Calculated properties

Formula & System & Theory & Remark & Result \\
\hline
2×1 Si(001) surface (clean except at the reaction site) & band of the Si-Si stretch of SiH2 bonded to two Si (mixed with the motion of the slab's own bonds; the lower in wavenumber of 2 such; one mode per cell) at the reacting site before the step SiH2* → Si* + H2(g) (bridging the two atoms of one dimer (Si and Si)), A$_{cell}$ = 2.4 nm² & rev-vdW-DF2 & - & mean length of the bonds involved in the stretch 2.337 Å \\
amorphous SiO$_2$ surface with 4.1 OH groups per nm² & band of the C-C stretch of CH bonded to two C (mixed with the bend of CH bonded to two C; skeletal bend at Si bonded to C and three O; the 3rd highest in wavenumber of 4 such; one mode per cell) at the reacting site after the step O-H* + SiPh(OMe)3 → O-SiPh(OMe)2* + MeOH, A$_{cell}$ = 1.5 nm² & r2SCAN+rVV10 & one small patch, and a learned potential made the glass; the product may have lower forms & mean length of the bonds involved in the stretch 1.400 Å; longitudinal interatomic force constant (Cartesian IFC) of the bond 30.6 eV/Å²; contribution of the assigned motion to the band 55 % \\